First-principles data

hexagonal CrPPd (#189), (10-10) face, d_slab = 16.4 Å by HSE06 hybrid DFT (remark: doubtful: it includes the strain energy of another functional's geometry) => surface energy σ 1.30 J/m2
tetragonal CuMnNi2 (#139), (1 0 0) face, d_slab = 7.2 Å by HSEsol (remark: doubtful: it includes the strain energy of another functional's geometry) => surface energy σ 1.88 J/m2
tetragonal Al2AsInP2 (#119), (1 0 0) face, d_slab = 8.0 Å by HISS (remark: doubtful: it includes the strain energy of another functional's geometry) => surface energy σ 0.89 J/m2
orthorhombic ClLuO3Se (#62), (0 1 0) face, d_slab = 6.8 Å by r2SCAN meta-GGA => surface energy σ 0.46 J/m2
tetragonal In3Ti2 (#83), (1 0 0) face, d_slab = 10.1 Å by r2SCAN meta-GGA => surface energy σ 1.27 J/m2
L12 Fe3Ga (#221), (3 1 1) face, d_slab = 6.5 Å by r2SCAN+rVV10 (remark: doubtful: it includes the strain energy of another functional's geometry) => surface energy σ 2.59 J/m2
orthorhombic CoMo3Ni2Si3 (#44), (1 0 0) face, d_slab = 3.7 Å by r2SCAN+rVV10 => surface energy σ 2.07 J/m2
orthorhombic CCaPRu2 (#63), (1 0 0) face, d_slab = 5.7 Å by PET-OMat-S (machine-learned potential) => surface energy σ 1.58 J/m2
tetragonal FePt2 (#139), (0 0 1) face, d_slab = 17.0 Å by MACE-MPA-0 (machine-learned potential) => surface energy σ 1.51 J/m2
tetragonal B2CoLaRu (#119), (1 0 0) face, d_slab = 11.3 Å by MACE-MPA-0 (machine-learned potential) => surface energy σ 1.80 J/m2
tetragonal AgAuZr2 (#99), (1 1 0) face, d_slab = 9.8 Å by rVV10 (remark: doubtful: it includes the strain energy of another functional's geometry) => surface energy σ 1.65 J/m2
tetragonal La4Sn3Y (#140), (1 0 1) face, d_slab = 11.1 Å by PET-OMAD-S (machine-learned potential) => surface energy σ 0.71 J/m2